Computed values

Measurements on bulk Co (A1, Fm-3m) find a band gap of 0 eV (metallic, no gap). With WC, we obtain for Co (001) in Fm$\bar{3}$m (19.0 Å film) a computed band gap of 0.00 eV.

With PBE+U, we obtain for a 2D sheet of CuSnO$_2$ in P4mm (1 layer) a computed band gap of 0.00 eV.

With SevenNet-0 (machine-learned potential), we obtain for ordered ZnTe$_{0.25}$Se$_{0.75}$ in P$\bar{4}$3m a B$_0$ of 54 GPa.

Calculations on ordered Ba$_{0.5}$Sr$_{0.5}$F$_2$ (100) in Pmn2$_1$ (8.0 Å film) with DFT (PBE) yield an average nearest-neighbor distance ⟨d$_{NN}$⟩ of 2.462 Å, a z$_{max}$ − z$_{min}$ of the slab's atomic positions of 6.629 Å and a smallest interatomic separation of 2.393 Å.